Computed values

Within r²SCAN, a neutral Ba vacancy in BaAg2O2 [I41/amd] (30-atom cell, from the pure elements) is found to have an energy of formation of 6.85 eV.

Within r²SCAN, neutral V<sub>S</sub> (site 1 of 3) in Pb<sub>3</sub>S<sub>2</sub>Se [P-1, #2] (36-atom cell, from the pure elements) is found to have an energy of formation of 2.62 eV.

Neutral V<sub>Ge</sub> (site 7 of 9) in ordered Sn<sub>0.1</sub>Ge<sub>0.9</sub> [R3m, #160] (30-atom cell, Sn-rich) was studied in r²SCAN (remark: doubtful: it includes the strain energy of another functional's geometry), where its energy of formation equals 2.87 eV.

Within PBEsol, neutral O<sub>i</sub> in C<sub>3</sub>NbTa<sub>2</sub> [I4/mmm, #139] (30-atom cell, from the pure elements) is found to have an energy of formation of 1.93 eV.

Within LDA, neutral S<sub>i</sub> in NbS<sub>2</sub>ScSe<sub>2</sub> [P3m1, #156] (24-atom cell, from the pure elements) (remark: doubtful: it includes the strain energy of another functional's geometry) is found to have an energy of formation of -1.27 eV.

Neutral V<sub>O</sub> in tetragonal HfO<sub>2</sub> (under +1% of biaxial strain in the (001) plane, 24-atom cell, Hf-rich) was studied in LDA (remark: doubtful: it includes the strain energy of another functional's geometry), where its energy of formation equals 1.19 eV.

Within PBEsol, neutral V<sub>C</sub> in C<sub>2</sub>NbTi [R-3m, #166] (28-atom cell, from the pure elements) is found to have an energy of formation of 0.32 eV.

Within PBEsol, a neutral Al vacancy in TiCo2Al [P4/mmm] (32-atom cell, from the pure elements) is found to have an energy of formation of 2.81 eV.

Within r²SCAN, a neutral Zr interstitial in HfZr2TiO8 [I-4] (24-atom cell, from the pure elements) (remark: doubtful: it includes the strain energy of another functional's geometry) is found to have an energy of formation of 2.09 eV.

Within SevenNet-l3i5 (machine-learned potential), neutral V<sub>Sn</sub> (site 1 of 2) in O<sub>8</sub>PbSn<sub>3</sub> [Cmmm, #65] (24-atom cell, from the pure elements) is found to have an energy of formation of 11.39 eV.

Neutral I<sub>Cl</sub> in ordered CsCl<sub>0.5</sub>I<sub>0.5</sub> [R-3m, #166] (28-atom cell, from the pure elements) was studied in LDA, where its energy of formation equals 0.74 eV.

Neutral I<sub>i</sub> in ISbSe [Pnma, #62] (24-atom cell, from the pure elements) was studied in LDA (remark: doubtful: it includes the strain energy of another functional's geometry), where its energy of formation equals 1.44 eV.

Neutral B<sub>i</sub> in BC<sub>5</sub>Li [Amm2, #38] (28-atom cell, from the pure elements) was studied in PET-OMat-S (machine-learned potential), where its energy of formation equals 3.54 eV.

Within PBE, neutral C<sub>N</sub> (site 2 of 2) in CN<sub>3</sub>Ti<sub>4</sub> [P4/mmm, #123] (32-atom cell, from the pure elements) is found to have an energy of formation of 1.55 eV.

Neutral V<sub>Si</sub> (site 4 of 5) in ordered Ge<sub>0.375</sub>Si<sub>0.625</sub> [P3m1, #156] (32-atom cell, Si-rich) was studied in PBE, where its energy of formation equals 2.42 eV.

A neutral Ca-on-Li antisite (next to 3 Li and 3 Si) in Li4CaMgSi2 [R3m] (32-atom cell, from the pure elements) was studied in SevenNet-0 (machine-learned potential), where its energy of formation equals 0.08 eV.